Calculated properties

AlZn17Sc (space group R3m, No. 160) by r2SCAN -> ρ × λ (worst axis) 19.7 ×10⁻¹⁶ Ω m²
AlRh2 (space group Pnma, No. 62) by r2SCAN -> ρ × λ (worst axis) 23.7 ×10⁻¹⁶ Ω m²
RuFeMg2Ge2 (space group Ibam, No. 72) by r2SCAN -> ρ × λ (worst axis) 63.7 ×10⁻¹⁶ Ω m²
ZnPdZr6 (space group I4/mmm, No. 139) by r2SCAN -> ρ × λ (worst axis) 29.6 ×10⁻¹⁶ Ω m²
Sn2Au3 (space group Fdd2, No. 43) by r2SCAN -> ρ × λ (worst axis) 20.5 ×10⁻¹⁶ Ω m²
Ru6CrV5 (space group Cmmm, No. 65) by r2SCAN -> ρ × λ (worst axis) 13.8 ×10⁻¹⁶ Ω m², degree of transport spin polarisation -9 %
PdCa2 (space group I4/mcm, No. 140) by r2SCAN -> ρ × λ (worst axis) 23.9 ×10⁻¹⁶ Ω m²
Cr2MnLi3Se6 (space group C2/m, No. 12) by r2SCAN -> ρ × λ (worst axis) 87.6 ×10⁻¹⁶ Ω m², degree of transport spin polarisation 100 %
Ag8Mg2Sc (space group C2/m, No. 12) by r2SCAN -> ρ × λ (worst axis) 18.3 ×10⁻¹⁶ Ω m²
Zn2AgY (space group Cmcm, No. 63) by r2SCAN -> ρ × λ (worst axis) 16.4 ×10⁻¹⁶ Ω m²
ZnHfCaSb3 (space group P21/m, No. 11) by r2SCAN+rVV10 -> ρ × λ (worst axis) 67.4 ×10⁻¹⁶ Ω m²
Hf2AlSi3 (space group Amm2) by r2SCAN -> ρ × λ (worst axis) 34.2 ×10⁻¹⁶ Ω m²
Ti3SiCN (space group P-3m1, No. 164) by r2SCAN -> ρ × λ (worst axis) 41.5 ×10⁻¹⁶ Ω m²
PdNb3Ta4 (space group P4/mmm, No. 123) by r2SCAN -> ρ × λ (worst axis) 14.1 ×10⁻¹⁶ Ω m²
In8Ni3Mg4 (space group P-4m2, No. 115) by r2SCAN -> ρ × λ (worst axis) 16.6 ×10⁻¹⁶ Ω m²
PtPd2Sr (space group R-3m, No. 166) by r2SCAN -> ρ × λ (worst axis) 25.6 ×10⁻¹⁶ Ω m²